We ran optB88-vdW on a (100) slab of TiNb₃C₂N₂ in No. 139 (film 6.6 angstroms in thickness) (remark: doubtful: it includes the strain energy of another functional's geometry) and found that its surface energy γ is 1.72 J m⁻². When a (001) slab of PtSbAs in No. 198 (film 12.4 angstroms in thickness) is calculated with rMS-RPBEl (remark: doubtful: it includes the strain energy of another functional's geometry), the surface energy γ is 0.90 J m⁻².